Computed values

bare Ru(0001) surface, surface Ru atom (bonded to 9 Ru, and to Br of the adsorbate; level with the adsorbate-free surface's top heavy atom; one of 9 alike) beside reacted SiBr4 (split into BrSi (on Ru) and 3 × Br (on Ru)), θ = 0.99 nm⁻² by PBEsol ΔSCF on r2SCAN+rVV10 geometries (remark: its lab check passed, but had no case like this; other products may be lower) => binding energy of the Ru 3d5/2 photoemission line (zero at the Fermi level, calibrated using one measured line) 279.77 eV, Ru 3d5/2 chemical shift referenced to the substrate's own Ru 3d5/2 line -0.22 eV
amorphous InGaZnO4 of low density (4.75 g/cm³), O atom (bonded to 1 In and 2 Ga; 2.00 Å from the defect) at interstitial H (charge +1; as a hydroxyl; nearest metals In at 2.8 Å, In at 2.8 Å, Ga at 2.8 Å, In at 2.9 Å and Ga at 2.9 Å) by LAK on r2SCAN geometries (remark: such values missed their lab check; a learned potential made the glass) => oxygen-17 quadrupolar coupling C_Q 5.07 MHz
rearranged OH-terminated amorphous SiO<sub>2</sub> with 2.8 OH/nm² replaced by Cl, 1.45 nm² slab cell by r2SCAN+rVV10 (remark: a rebuilt layer, which a real surface needn't reach; from a provisional projection; one patch of a glass that a learned potential made) => average Si-O back-bond ICOHP before surface modification (bonds that stay intact, surface Si that receives 1 added Cl) -8.85 eV, post-modification mean ICOHP of surviving back bonds to O at surface Si bonded to 1 added Cl -8.71 eV
bare (-111) surface of monoclinic ZrO<sub>2</sub>, N atom (bonded to 2 H and C, and to Zr of the surface; donating an H bond to O) of intact adsorbed aniline, θ = 0.75 nm⁻² by PBEsol ΔSCF on r2SCAN+rVV10 geometries (remark: not checked against measurements) => ΔBE(N 1s) vs. N bonded to 2 H and C in C6H5NH2(g) -0.04 eV
diamond cubic Si [Fd-3m, #227], complex of interstitial C and interstitial H (C<sub>i</sub>–H<sub>i</sub>), charge +1, atom: C with 1 H at 1.10 Å and 3 Si at 1.80 to 1.92 Å, part of the defect by r2SCAN ΔSCF (remark: such values missed their lab check; one k-point can split like atoms by about 0.3 eV) => C 1s core-level binding energy shift relative to substitutional C on the Si site in charge state 0 -0.46 eV, initial-state term of ΔE<sub>B</sub>(C 1s) (reference: C on the Si site, defect charge 0) -0.90 eV, final-state component of the C 1s CLS (vs. C_Si with q = 0) 0.44 eV
reaction Si2* → 2 Si* on Al-terminated θ-CuAl2(001) by r2SCAN+rVV10//rev-vdW-DF2 (remark: not checked against measurements) => ΔE of reaction with adsorbates at infinite separation -0.67 eV
hydroxyl-covered monoclinic HfO<sub>2</sub>(-111) with OH densities of 2.3 nm⁻² (terminal) and 2.3 nm⁻² (bridging), surface Hf atom (bonded to 6 O, and to O of the adsorbate; 1.8 Å below the adsorbate-free surface's top heavy atom) beside intact adsorbed EtOH, θ = 0.76 nm⁻² by r2SCAN on r2SCAN+rVV10 geometries => Q<sub>Bader</sub> of Hf (ground state) 2.67 e, Bader charge on Hf in the core-hole state, including the charge of the hole 2.81 e
the reaction MoCp(CO)2(NO)* + H* → Mo(CO)2(NO)* + CpH* on Mo(321) by rev-vdW-DF2 (remark: this method puts whole depositions too far uphill) => ΔE of reaction with adsorbates at infinite separation 0.30 eV